compound	space group	system	functional	result
B3Al3As2Sb4	P3m1	-	DFT (PBEsol)	lowest optical phonon at the zone centre (negative if imaginary) 29.06 cm⁻¹
MnScGe	No. 139	-	DFT (PBEsol)	lowest optical phonon at the zone centre (negative if imaginary) 136.1 cm⁻¹
Co₃Ti₃Ge₂Si	No. 189	-	PET-OMat-S (machine-learned potential)	lowest optical phonon at the zone centre (negative if imaginary) 40.56 cm⁻¹
Ru₂As₂TeSe	No. 2	-	PET-OMat-S (machine-learned potential)	lowest optical phonon at the zone centre (negative if imaginary) 90.80 cm⁻¹
CCl₃F₃Si	No. 12	at a pressure of 1.5 GPa	PET-MAD-S 1.6+D3(BJ) (machine-learned potential)	lowest optical phonon at the zone centre (negative if imaginary) 15.97 cm⁻¹
Pb₃F₄Br₂	No. 164	-	DFT-LDA	lowest optical phonon at the zone centre (negative if imaginary) 28.67 cm⁻¹
PdSrH₆	No. 166	-	MACE-MPA-0+D3(BJ) (machine-learned potential)	lowest optical phonon at the zone centre (negative if imaginary) 85.17 cm⁻¹
Ba2P2O7	C2/m	-	DFT (PBEsol)	lowest optical phonon at the zone centre (negative if imaginary) -41.30 cm⁻¹; onset of strong absorption (10 per μm) 6.255 eV; reflectance at 589 nm 7.364 %; refractive index at 589 nm 1.745; extinction coefficient at 589 nm 0.000; refractive index at 193 nm 2.131
C12H4Br4O2	P21/c	-	PET-OMAD-S+D3(BJ) (machine-learned potential)	lowest optical phonon at the zone centre (negative if imaginary) 33.93 cm⁻¹
CuIn2PSe2	I-4m2	-	SevenNet-0 (machine-learned potential)	lowest optical phonon at the zone centre (negative if imaginary) 48.50 cm⁻¹
Ni2Au4Cu3Sn3	P3m1	-	PET-OMat-S (machine-learned potential)	lowest optical phonon at the zone centre (negative if imaginary) 21.61 cm⁻¹
TiMnCo4Si2	P4/nmm	-	DFT (PBEsol)	lowest optical phonon at the zone centre (negative if imaginary) 118.9 cm⁻¹